First-principles data

## MgCd2ZnS4 (P3m1)
PBEsol results
directional harmonic mean hole mass ⟨1/m$_h$*⟩⁻¹: 0.448 m₀
VRH shear modulus G: 19.35 GPa
E$_{Hill}$: 52.70 GPa
C$_{11}$: 88.90 GPa
C$_{12}$: 51.26 GPa

## GaSbCl3I3 (P3)
PBE+D3(BJ) results
directional harmonic mean hole mass ⟨1/m$_h$*⟩⁻¹: 0.969 m₀
VRH shear modulus G: 5.71 GPa
E$_{Hill}$: 14.66 GPa
C$_{11}$: 29.99 GPa
C$_{12}$: 10.06 GPa

## ZrSSe, two-dimensional crystal
rSCAN results
directional harmonic mean hole mass ⟨1/m$_h$*⟩⁻¹: 0.232 m₀

## anduoite (ruthenium diarsenide), +1.5% uniaxial strain along [010], other dimensions held
PBEsol results
directional harmonic mean hole mass ⟨1/m$_h$*⟩⁻¹: 0.284 m₀
energy relative to the unstrained structure: 4.435 meV per atom
σ (uniaxial, tension positive): 5.755 GPa

## rock-salt KBr (Fm-3m), at 1 GPa
PBE+D3 results
directional harmonic mean hole mass ⟨1/m$_h$*⟩⁻¹: 1.306 m₀

## PbTiO$_4$ (Cmmm), +2.4% biaxial strain in the (001) plane
PBEsol results
directional harmonic mean hole mass ⟨1/m$_h$*⟩⁻¹: 1.845 m₀

## Zn$_2$GeSiN$_4$ (Pc)
PBEsol results
directional harmonic mean hole mass ⟨1/m$_h$*⟩⁻¹: 1.062 m₀

## ordered W$_{0.5}$Mo$_{0.5}$O$_3$ (P2$_1$/m), +3% biaxial strain in the (001) plane, other dimensions held
WC results
directional harmonic mean hole mass ⟨1/m$_h$*⟩⁻¹: 1.842 m₀